CdMn2Ge [No. 107] was studied in DFT-PBEsol, where its lowest zone-center optical phonon frequency (negative if imaginary) equals 74.12 cm-1.

Zr3SeS2H3Cl3 [No. 8] was studied in HSE06+D3(BJ), where its V/N equals 16 Å³ per atom.

Within DFT-r2SCAN, In4Sr [No. 139] is found to have a V/N of 29 Å³ per atom.

Within DFT-HSE06, In2NaCsBr4 [No. 10] is found to have a ΔE_f of -1.2 eV per atom.

antiperovskite AlTi3C (+2.4% biaxial strain in the (001) plane) was studied in HSE03, where its computed bandgap equals 0.0 eV.

InScSSe [No. 160] was studied in DFT-PBEsol, where its stiffness matrix element C44 equals 18.95 GPa, its Poisson's ratio (Hill) equals 0.267, its longitudinal wave speed c_L in a polycrystal equals 3.986 km s⁻¹, its transverse sound velocity v_t of the polycrystalline aggregate equals 2.248 km s⁻¹ and its elastic Debye temperature θ_D equals 261.8 K.

AlCuBe2Te4 [No. 121] (at 1.5 GPa) was studied in DFT-PBEsol, where its V/N equals 24 Å³ per atom.

Within DFT-PBEsol, BiSn3SbSe6 [No. 149] is found to have a ΔE_f of -0.3 eV per atom.